Crystal  Space group  System  Functional  Result
WIr2Al  -  film with its surfaces parallel to the (110) planes, around 10 angstroms thick, outermost aluminum swapped out for nickel  GGA-PBEsol  average nearest-neighbor distance 2.567 Å; out-of-plane distance between the outermost atoms 8.112 Å; dNN between a substituted site and the rest of the film 2.612 Å
Na2TiTeO6  R-3  (11-20) facet, slab thickness = 8.1 Å  HSE  average nearest-neighbor distance 1.929 Å; slab thickness d between the centres of the outermost atoms 7.681 Å; shortest interatomic distance 1.668 Å
SrLa2S2F4  I4/mmm  (100) facet, slab thickness = 6.0 Å  HSE  average nearest-neighbor distance 2.475 Å; slab thickness d between the centres of the outermost atoms 5.873 Å; shortest interatomic distance 2.404 Å
Fe2Ir  C2/m  (100) facet, slab thickness = 16.7 Å  r²SCAN  average nearest-neighbor distance 2.503 Å; slab thickness d between the centres of the outermost atoms 16.09 Å; shortest interatomic distance 2.412 Å
CaZrO3  -  film with its surfaces parallel to the (010) planes, about 10 Å thick, orientation given in the ordered crystal's axes, with zinc in place of the outermost calcium  GGA-PBEsol  average nearest-neighbor distance 2.054 Å; out-of-plane distance between the outermost atoms 8.187 Å; dNN between a substituted site and the rest of the film 1.983 Å
ScNiAlN  P4/nmm  (101) facet, slab thickness = 9.4 Å  r²SCAN  average nearest-neighbor distance 2.057 Å; slab thickness d between the centres of the outermost atoms 8.221 Å; shortest interatomic distance 1.842 Å
Sc4PdIn3  -  film with its surfaces parallel to the (110) planes, about 9 Å thick, orientation given in the ordered crystal's axes, with gallium in place of the outermost indium  GGA-PBEsol  average nearest-neighbor distance 2.867 Å; out-of-plane distance between the outermost atoms 6.997 Å; dNN between a substituted site and the rest of the film 2.914 Å
HfTi2MoN4  P-3m1  (11-20) facet, slab thickness = 4.4 Å  r²SCAN  average nearest-neighbor distance 2.066 Å; slab thickness d between the centres of the outermost atoms 3.196 Å; shortest interatomic distance 2.029 Å
Y4BiTe3  I4/mmm  (100) surface, 15.3 Å film  r²SCAN  average nearest-neighbor distance 3.051 Å; slab thickness d between the centres of the outermost atoms 13.21 Å; shortest interatomic distance 2.969 Å
V3CrSe8  R-3m  2D sheet, number of layers: 1  r2SCAN+rVV10  average nearest-neighbor distance 2.489 Å; out-of-plane distance between the outermost atoms 3.061 Å; cell parameter a 6.841 Å
LaZnAsN  P6_3mc  (11-20) facet, slab thickness = 10.0 Å  r²SCAN  average nearest-neighbor distance 2.136 Å; slab thickness d between the centres of the outermost atoms 8.323 Å; shortest interatomic distance 1.872 Å
Fe2IrRh6  C2/m  (001) facet, slab thickness = 12.9 Å  GGA-PBEsol  average nearest-neighbor distance 2.603 Å; slab thickness d between the centres of the outermost atoms 10.75 Å; shortest interatomic distance 2.572 Å
IrGaGe2  Cmcm  (110) facet, slab thickness = 3.6 Å  r²SCAN  average nearest-neighbor distance 2.457 Å; slab thickness d between the centres of the outermost atoms 3.417 Å; shortest interatomic distance 2.446 Å
Mg4Pt5Al  P4/mmm  (101) surface, 8.6 Å film  r²SCAN  average nearest-neighbor distance 2.617 Å; slab thickness d between the centres of the outermost atoms 8.552 Å; shortest interatomic distance 2.426 Å
Rh4InSe8  F-43m  (001) facet, slab thickness = 5.3 Å  r²SCAN  average nearest-neighbor distance 2.437 Å; slab thickness d between the centres of the outermost atoms 3.222 Å; shortest interatomic distance 2.374 Å
Sb2Te3  Fdd2  (100) surface, 9.9 Å film  GGA-PBEsol  average nearest-neighbor distance 2.844 Å; slab thickness d between the centres of the outermost atoms 9.271 Å; shortest interatomic distance 2.772 Å
NpAsTe  P4/nmm  (100) surface, 8.1 Å film  GGA-PBEsol  average nearest-neighbor distance 2.865 Å; slab thickness d between the centres of the outermost atoms 6.709 Å; shortest interatomic distance 2.692 Å
Ti4PtZn  -  film with its surfaces parallel to the (101) planes, around 9 angstroms thick, outermost titanium swapped out for niobium  GGA-PBEsol  average nearest-neighbor distance 2.660 Å; out-of-plane distance between the outermost atoms 7.718 Å; dNN between a substituted site and the rest of the film 2.604 Å
LaAuN  P4/nmm  (100) facet, slab thickness = 3.6 Å  r²SCAN  average nearest-neighbor distance 2.204 Å; slab thickness d between the centres of the outermost atoms 1.857 Å; shortest interatomic distance 2.178 Å
Hf2WSi2  P4/mbm  (100) facet, slab thickness = 6.6 Å  r²SCAN  average nearest-neighbor distance 2.572 Å; slab thickness d between the centres of the outermost atoms 5.343 Å; shortest interatomic distance 2.471 Å
LaCu2P2  -  film with its surfaces parallel to the (10-11) planes, about 12 Å thick, orientation given in the ordered crystal's axes, with hafnium in place of the outermost lanthanum  GGA-PBEsol  average nearest-neighbor distance 2.401 Å; out-of-plane distance between the outermost atoms 8.952 Å; dNN between a substituted site and the rest of the film 2.542 Å
MgCdSSe  Pmc21  (010) surface, 7.2 Å film  HSE  average nearest-neighbor distance 2.521 Å; slab thickness d between the centres of the outermost atoms 5.182 Å; shortest interatomic distance 2.517 Å
Ir4Pt5  I4/mmm  (100) facet, slab thickness = 16.5 Å  r²SCAN  average nearest-neighbor distance 2.656 Å; slab thickness d between the centres of the outermost atoms 14.94 Å; shortest interatomic distance 2.537 Å
BaSI  C2/m  (010) facet, slab thickness = 9.5 Å  HSE  average nearest-neighbor distance 2.889 Å; slab thickness d between the centres of the outermost atoms 7.756 Å; shortest interatomic distance 2.099 Å